Simulation summary

[one-shot HSE06 on r²SCAN+rVV10 orbitals and geometries] freestanding ZrO2 membrane with (100) faces and 6 cation layers, derived from the monoclinic P21/c polymorph, 2×1 cell, bare (remark: not checked against measurements; the k-mesh can miss a band edge): mean ionization potential (IP) of the top and bottom surfaces = 8.26 eV, depth of the conduction band minimum below the vacuum level, averaged over both faces = 3.16 eV, computed energy gap (counting any surface states) = 5.10 eV
[one-shot HSE06 on r²SCAN+rVV10 orbitals and geometries] freestanding Hf0.5Zr0.5O2 membrane with (011) faces and 4 cation layers, derived from the monoclinic P21/c polymorph, Hf and Zr in alternate planes, bare (remark: this method missed its lab check; the k-mesh can miss a band edge): ionization energy from the bulk VBM averaged over both surfaces = 7.08 eV
[r²SCAN+rVV10] unsupported 8-cation-layer (011) slab cleaved from ferroelectric o-HfO2 (Pca21), polar axis c, with 3 × (O replaced by NH) on each face per 37 Å² cell (remark: the same calculation in HSE06 missed its lab check; sensitive to the arrangement of H; the k-mesh can miss a band edge): ionisation energy I from bulk E_v at the surface with positive bound charge = 4.91 eV, bulk-referenced ionization potential of the negatively polarized surface = 6.23 eV